Simulation summary

We ran r2SCAN meta-GGA on ordered Si0.5Ge0.25Sn0.25 (Pm, #6) (biaxial ε∥ = +1.5%, (010) plane) and found that its strain energy Es is 5.189 meV atom⁻¹ and its average in-plane stress (σxx + σyy)/2 (tensile > 0) is 2.262 GPa. When ordered In0.5Ga1.5O3 (Cm, #8) (under uniaxial strain of +1.6% in the [001] direction) is calculated with PET-OMat-S (machine-learned potential), the strain energy Es is 1.954 meV atom⁻¹ and the tension-positive uniaxial stress is 3.163 GPa. When Ni2PCl (P-4m2, #115) (biaxial ε∥ = +1%, (001) plane) is calculated with WC, the strain energy Es is 1.195 meV atom⁻¹ and the average in-plane stress (σxx + σyy)/2 (tensile > 0) is 1.425 GPa. When Li2PtC2 (P-3m1) (+1% uniaxial strain along [11-20], other dimensions held) is calculated with r2SCAN meta-GGA, the strain energy Es is 0.145 meV atom⁻¹ and the tension-positive uniaxial stress is 0.624 GPa. We ran PBEsol+U on tetragonal lead titanate (P4mm, #99) (biaxial ε∥ = +1.5%, (100) plane) and found that its strain energy Es is 3.441 meV atom⁻¹ and its average in-plane stress (σxx + σyy)/2 (tensile > 0) is 3.034 GPa. When brookite TiO2 (Pbca) (-0.8% biaxial strain in the (010) plane) is calculated with Buckingham (force field), the strain energy Es is 0.850 meV atom⁻¹ and the average in-plane stress (σxx + σyy)/2 (tensile > 0) is -1.668 GPa. We ran DFT (PBEsol) on ordered Zr0.5Ti0.5O2 (Cmmm, #65) (biaxial ε∥ = +1.6%, (100) plane) and found that its strain energy Es is 8.759 meV atom⁻¹ and its average in-plane stress (σxx + σyy)/2 (tensile > 0) is 7.731 GPa. When alpha-LiAlO2 (R-3m) (+1.2% biaxial strain in the (0001) plane) is calculated with rSCAN, the strain energy Es is 3.290 meV atom⁻¹ and the average in-plane stress (σxx + σyy)/2 (tensile > 0) is 6.064 GPa. We ran SevenNet-l3i5 (machine-learned potential) on a freestanding sheet of ordered Hf0.5Zr0.5SSe (in-plane εxx = εyy = +0.75%) and found that its strain energy Es is 1.114 meV atom⁻¹ and its mean normal membrane stress (tension positive) is 0.583 N/m. When cubic strontium hafnate (Pm-3m, #221) (under uniaxial strain of +1.6% in the [110] direction) is calculated with DFT (PBE), the strain energy Es is 2.456 meV atom⁻¹ and the tension-positive uniaxial stress is 3.633 GPa. We ran SevenNet-0 (machine-learned potential) on VPd3Ni2SiGe2 (Pm) (+2.4% biaxial strain in the (001) plane, other dimensions held) (remark: doubtful: it relaxed to a cell whose proportions differ from the given one's by over 8%) and found that its strain energy Es is 15.85 meV atom⁻¹ and its average in-plane stress (σxx + σyy)/2 (tensile > 0) is 7.227 GPa. We ran EAM (force field) on FeCo2Pt (Cm, #8) (under uniaxial strain of -1.5% in the [001] direction) and found that its strain energy Es is 1.896 meV atom⁻¹ and its tension-positive uniaxial stress is -3.400 GPa. When Ba2HfReO6 (P4/mmm) (+1.12% shear strain between [110] and [001]) is calculated with PET-OMat-S (machine-learned potential), the strain energy Es is 0.417 meV atom⁻¹ and the shearing stress is 0.837 GPa. We ran PET-OMat-S (machine-learned potential) on NiCu3 (Cmmm, #65) (biaxial ε∥ = +2.4%, (100) plane) and found that its strain energy Es is 11.08 meV atom⁻¹ and its average in-plane stress (σxx + σyy)/2 (tensile > 0) is 6.289 GPa. When Ba3Si4 (P4_2/mnm, #136) (biaxial ε∥ = +1.5%, (110) plane) is calculated with PET-MAD-S 1.6+D3(BJ) (machine-learned potential), the strain energy Es is 3.260 meV atom⁻¹ and the average in-plane stress (σxx + σyy)/2 (tensile > 0) is 1.124 GPa. When ordered MnHf0.5Ti0.5O3 (R3, #146) (biaxial ε∥ = -1%, (0001) plane) is calculated with SevenNet-l3i5 (machine-learned potential), the strain energy Es is 2.232 meV atom⁻¹ and the average in-plane stress (σxx + σyy)/2 (tensile > 0) is -3.064 GPa.